crystal  symmetry  theory  compression modulus [GPa]
Mg2CuIn8  P4/mmm  r²SCAN  49
Ca4MgTe2S3  R-3m  r²SCAN+rVV10  56
Cu6AuO8  P2/m  r²SCAN  116
CsSc3O5  P-6m2  r²SCAN+rVV10  136
Cr3ZnN  P-4m2  r²SCAN  129
Mn4SiB4  Immm  r²SCAN  216
Zr5Pd5Cu2Au8  P2/c  r²SCAN  163
ZnAlSbTe  R3m  r²SCAN  52
LiCuAl  P-3m1  r²SCAN  81
LaTa2Ru3  R3m  r²SCAN  112
YRhSn  P-62m  r²SCAN  116
Hf4CuAu3  Pmm2  r²SCAN  147
RbZr2OTe2  P-3m1  r²SCAN+rVV10  63
Hf8Zr8C12F9  P-3m1  r²SCAN  144
Hf2Hg2N  P-3m1  r²SCAN  135
SrBi12Sc10ZrO36  P1  r²SCAN  93